{"compound": "LaOsGe3", "space_group": "I4mm", "method": "DFT (PBEsol)", "shear modulus [GPa]": 55, "Young's modulus [GPa]": 142}
{"compound": "Zr4Re3", "space_group": "P6/mmm, no. 191", "method": "r2SCAN meta-GGA", "shear modulus [GPa]": 57, "Young's modulus [GPa]": 155}
{"compound": "TiMnAs2", "space_group": "P-3m1, no. 164", "method": "r2SCAN meta-GGA", "shear modulus [GPa]": 63, "Young's modulus [GPa]": 153}
{"compound": "Ta2Si", "space_group": "I4/mcm, no. 140", "method": "r2SCAN meta-GGA", "shear modulus [GPa]": 124, "Young's modulus [GPa]": 315}
{"compound": "LaNi4Sb3O12", "space_group": "P1, no. 1", "method": "r2SCAN+U+rVV10", "shear modulus [GPa]": 69, "Young's modulus [GPa]": 176}
{"compound": "ScTi9N9", "space_group": "P-1, no. 2", "method": "r2SCAN meta-GGA", "shear modulus [GPa]": 171, "Young's modulus [GPa]": 420}
{"compound": "alpha-GeS", "method": "r2SCAN+rVV10", "shear modulus [GPa]": 24, "Young's modulus [GPa]": 56}
{"compound": "CrGe2", "space_group": "P6222, no. 180", "method": "r2SCAN meta-GGA", "shear modulus [GPa]": 58, "Young's modulus [GPa]": 135}
{"compound": "ordered Ba0.2Sr0.8O", "space_group": "C2/m, no. 12", "method": "r2SCAN+rVV10", "shear modulus [GPa]": 54, "Young's modulus [GPa]": 136}
{"compound": "Sr16Cu7FeO28", "space_group": "P1, no. 1", "method": "r2SCAN+U", "shear modulus [GPa]": 59, "Young's modulus [GPa]": 149}
{"compound": "Sr2LaFe2O7", "space_group": "I4/mmm, no. 139", "method": "r2SCAN+U", "shear modulus [GPa]": 81, "Young's modulus [GPa]": 207}
{"compound": "HgInPTe", "space_group": "R3m, no. 160", "method": "r2SCAN+rVV10", "shear modulus [GPa]": 20, "Young's modulus [GPa]": 53}
{"compound": "CoNiSi4", "space_group": "P4/mmm", "method": "DFT-LDA", "shear modulus [GPa]": 86, "Young's modulus [GPa]": 225}
{"compound": "AgGaTeSe", "space_group": "Cc, no. 9", "method": "r2SCAN meta-GGA", "shear modulus [GPa]": 18, "Young's modulus [GPa]": 48}
{"compound": "defect chalcopyrite HgGa2S4", "space_group": "I-4", "method": "r2SCAN+rVV10", "shear modulus [GPa]": 23, "Young's modulus [GPa]": 60}
{"compound": "Hf2Al3C4", "space_group": "P63/mmc, no. 194", "method": "DFT-LDA", "shear modulus [GPa]": 169, "Young's modulus [GPa]": 401}
{"compound": "MnRh16Pt7", "space_group": "Cm, no. 8", "method": "r2SCAN meta-GGA", "shear modulus [GPa]": 134, "Young's modulus [GPa]": 345}
{"compound": "CaLaPt", "space_group": "Pnma, no. 62", "method": "r2SCAN meta-GGA", "shear modulus [GPa]": 17, "Young's modulus [GPa]": 47}
{"compound": "Li3TeSe3Cl", "space_group": "R3m, no. 160", "method": "r2SCAN+rVV10", "shear modulus [GPa]": 7, "Young's modulus [GPa]": 18}
{"compound": "FeSbTe", "space_group": "P21/c, no. 14", "method": "r2SCAN+rVV10", "shear modulus [GPa]": 86, "Young's modulus [GPa]": 204}
{"compound": "Cu2SiSe2S", "space_group": "Cmc21, no. 36", "method": "r2SCAN+rVV10", "shear modulus [GPa]": 34, "Young's modulus [GPa]": 90}
{"compound": "Lu3HfN4", "space_group": "Cmmm, no. 65", "method": "r2SCAN meta-GGA", "shear modulus [GPa]": 169, "Young's modulus [GPa]": 401}
{"compound": "monoclinic As2Se3", "observed": "As2Se3 (amorphous): shear modulus 7.1 GPa (ultrasonic sound velocity); As2Se3 (amorphous, glass): Young's modulus 18.3 GPa", "method": "r2SCAN+rVV10", "shear modulus [GPa]": 13, "Young's modulus [GPa]": 33}
{"compound": "Hf4NiGa", "space_group": "P4/mcc, no. 124", "method": "r2SCAN meta-GGA", "shear modulus [GPa]": 23, "Young's modulus [GPa]": 66}
{"compound": "Cu2IrO6", "space_group": "Pnnm", "method": "r2SCAN meta-GGA", "shear modulus [GPa]": 60, "Young's modulus [GPa]": 154}
{"compound": "CuMo17N36", "space_group": "R3m, no. 160", "method": "r2SCAN meta-GGA", "shear modulus [GPa]": 189, "Young's modulus [GPa]": 476}
{"compound": "LaPd6Si4", "space_group": "P-6m2, no. 187", "method": "r2SCAN meta-GGA", "shear modulus [GPa]": 53, "Young's modulus [GPa]": 144}
{"compound": "CsDyO2", "space_group": "P63/mmc, no. 194", "method": "r2SCAN meta-GGA", "shear modulus [GPa]": 45, "Young's modulus [GPa]": 115}
{"compound": "Gd3MgRu2", "space_group": "P4/mmm", "method": "r2SCAN meta-GGA", "shear modulus [GPa]": 30, "Young's modulus [GPa]": 78}
{"compound": "Tl2AsSe", "space_group": "P4/mmm, no. 123", "method": "r2SCAN meta-GGA", "shear modulus [GPa]": 24, "Young's modulus [GPa]": 64}
{"compound": "Rb2UO4", "space_group": "I4/mmm, no. 139", "method": "r2SCAN+rVV10", "shear modulus [GPa]": 27, "Young's modulus [GPa]": 70}
{"compound": "Pd6SnSbTe", "space_group": "I4mm, no. 107", "method": "r2SCAN meta-GGA", "shear modulus [GPa]": 38, "Young's modulus [GPa]": 102}